First-principles data

Compound & Symmetry & System & Theory & Remark & Result \\
\hline
hydroxylated monoclinic HfO2(-111), with 2.3 terminal OH and 2.3 bridging OH per nm² & - & band of the symmetric C-H stretch of CH3 bonded to C (mixed with the symmetric C-H stretch of CH2 bonded to two C; one mode per cell) at the reacting site after the step O-H* + Si(nPr)Cl3 → O-Si(nPr)Cl2* + HCl, 1.3 nm² cell & r2SCAN+rVV10 & not checked against measurements; the product may have lower forms & infrared intensity I$_⊥$ (per cell, field perpendicular to the surface plane) 14 km/mol \\
cubic La$_2$O$_3$ & Ia$\bar{3}$ & point defect Al$_\text{i}$, chemical potentials referenced to the elemental phases & DFT-HSE06 & a lower state may be missing; not checked against measurements & E$_{form}$ (E$_F$ at midgap) -2.51 eV; energetically most favorable charge state, Fermi level halfway between VBM and CBM 3 e; energy of formation for net charge +3 with the electron chemical potential at the VBM -9.93 eV \\
octafluorocyclobutane adsorbed on fluorinated rutile TiO2(110), with 5.2 terminal F and 5.2 bridging F per nm² & - & coverage 0.87 per nm², intact & r2SCAN+rVV10 & not checked against measurements; depends on the slab's thickness; the surface is metastable, as it has a lower form & ΔE$_{ads}$ (negative means binding) -0.45 eV \\
gaseous PMe2(NEt2) & - & name: (diethylamino)dimethylphosphine & G0W0@ωB97X-D3(BJ)//ωB97X-D3(BJ) & - & IE of occupied level 13, numbered from the top with degenerate levels merged 17.6 eV; IE of occupied level 14, numbered from the top with degenerate levels merged 19.7 eV \\
α-cristobalite SiO2(101) with 4.9 single silanols per nm² & - & band of the bend of OH bonded to Si (mixed with the Si-O stretch of OH bonded to Si; motion of the slab's own bonds; 2 modes per cell) at the reacting site before the step O-H* + SiMe3Cl → O-SiMe2Cl* + CH4, 1.6 nm² cell & DFT-PBEsol & not checked against measurements & infrared intensity I$_⊥$ (per cell, field perpendicular to the surface plane) 23 km/mol \\
AlN & - & point defect Pd$_\text{Al}$, charge state -3 & DFT-r2SCAN & - & Pd–N distance to the 2 nearest N neighbors 2.19 Å; Pd–N stretching force constant for the 2 nearest N neighbors 5.6 eV/Å²; d(Pd–N) for the 3rd–4th nearest N atoms 2.40 Å; Pd–N stretching force constant for the 3rd to 4th nearest N atoms 2.3 eV/Å² \\
Ru(chd)(CO)3 adsorbed on Al-terminated RuAl(100) precovered with 1.9 CH3CH(CH2)CH3 per nm² & - & 1.61 nm² cell, chd: 1,3-cyclohexadiene & RPBE//rev-vdW-DF2 & the same calculation in rev-vdW-DF2 missed its lab check on clean surfaces & binding energy to the surface (negative if bound) 0.46 eV; adsorption energy penalty vs. the clean surface (positive = weaker binding) 0.18 eV \\
rutile SnO$_2$ & P4$_2$/mnm & point defect Co$_\text{Sn}$, charge state +1, spin S = 1, roughly C2v local symmetry & DD-PBE0 on HSE06 geometries & the ground state is unsure & spin population summed over all Co atoms 0.99 electrons; spin population summed over all O atoms 1.02 electrons; spin population summed over all Sn atoms -0.02 electrons \\
MoC & P$\bar{6}$m2 & Fe diffusion by exchange with a vacancy, Mo-substitutional, in a pair with V_Mo, rich limits at Δμ$_i$ = 0 or zero vacancy formation energy, whichever is reached first, without other compounds & PBEsol on r2SCAN geometries & the same calculation in r2SCAN missed its lab check; diffusion in real samples may be far faster & Mo-rich activation energy for diffusion via equilibrium vacancies 9.37 eV; C-rich activation energy for diffusion via equilibrium vacancies 8.92 eV \\
H-terminated Si(110) (initially one H per surface Si) with 9.6 H atoms per nm² replaced by F & - & recoil ejection of SiF from the surface, 8.71 eV center-of-mass recoil of SiF along the outward normal, with its Si atom 1.34 Å below the highest atom and 3 Si-Si bonds to the substrate, cell area 1.25 nm², T = 0 K, one trajectory & r2SCAN molecular dynamics & - & maximum attractive force on the departing SiF 3.85 eV/Å; vertical displacement of SiF at maximum force 1.03 Å; polar emission angle of SiF on clearing the surface 45 degrees; in-plane centre-of-mass kinetic energy of the SiF group as it comes free 0.46 eV; rovibrational kinetic energy of SiF as it clears the surface 0.04 eV; slab KE as the SiF fragment clears the surface 0.91 eV \\
(110) surface of molybdenum with a 2×1 superstructure of oxygen in threefold hollows at half-monolayer coverage & - & C atom (bonded to H and 2 C; one of 5 alike) of intact adsorbed aniline, 0.89 nm⁻² coverage & PBEsol ΔSCF on r2SCAN+rVV10 geometries & not checked against measurements & core-level C 1s binding-energy shift (relative to C bonded to H and 2 C in gaseous aniline, a mean over 5 such atoms, after adding the adsorbate-free surface's work function) -0.41 eV \\
F-43m phase of AlAs with Se-for-As substitution at 6.25% of the As positions (doping level 1.4×10²¹ cm⁻³) & - & neutral dopants on a regular lattice, r2SCAN cell of the dopant-free crystal, SOC off & HSE06 on r2SCAN geometries & this method missed its lab check & Fermi level with the valence band maximum set to zero 2.590 eV; electron optical effective mass 0.416 m₀; unscreened free-carrier plasma energy 2.13 eV \\
amorphous ternary oxide containing indium and gallium in a mole ratio of 1 to 1 & - & H atom (of a hydroxyl; nearest O at 1.019 and 1.59 Å; its O has In at 2.22 Å (which has 5 O), In at 2.23 Å (5 O), In at 2.23 Å (6 O)) at interstitial H (charge +1; as a hydroxyl; nearest metals Ga at 2.4 Å, In at 2.6 Å, In at 2.6 Å, In at 2.7 Å and In at 2.9 Å) & HSE06 on r2SCAN geometries & such values missed their lab check, which had only other elements; a learned potential made the glass & C_Q (e²qQ/h) of ²H 0.150 MHz; quadrupolar asymmetry 0.02 \\
Ir & Fm-3m & free-standing 2.15 nm diameter [110] nanowire, 69 atoms per repeat, 300 K, current along the wire & PBEsol on rescaled r2SCAN geometries & not checked against measurements & ballistic conductance at E − E$_F$ = -0.2 eV 69.6 G₀; ballistic conductance at E − E$_F$ = -0.1 eV 72.5 G₀; ballistic conductance at E − E$_F$ = +0.1 eV 66.7 G₀; ballistic conductance at E − E$_F$ = +0.2 eV 67.0 G₀ \\
O interstitial near the amorphous HfO$_2$/amorphous InGa$_3$Zn$_2$O$_8$ interface & - & 0.4 Å into the amorphous InGa3Zn2O8 from interface 2, bonded to 1 Ga + 1 Hf + 1 O at charge 0, bonded to 1 Ga + 2 Hf + 1 Zn at charge -2 & DFT-HSE06 & one site in one model & total spin magnetization in charge state -2 0.00 μ_B; length of the shortest bond formed by the O atom, with Ga, charge state -2 1.898 Å; intrinsic atomic orbital (IAO) partial charge of O in charge state -2 -0.86 e \\
2H-WSe2 & P63/mmc & P on Se's site next to Re on W's site, 2H polytype, at the measured lattice, charge 0, atom: Re with 1 P at 2.42 Å and 5 Se at 2.50 to 2.51 Å, part of the defect & r2SCAN ΔSCF & such values missed their lab check, which had only other elements; the frozen core may make Re's shifts too large & Re 4f core-level binding energy shift relative to substitutional Re on the W site in charge state +1 -0.55 eV; initial-state Re 4f binding-energy shift with respect to the Re_W defect with charge +1 -0.58 eV; final-state screening term in ΔE$_B$(Re 4f) relative to Re_W(q = +1) 0.03 eV \\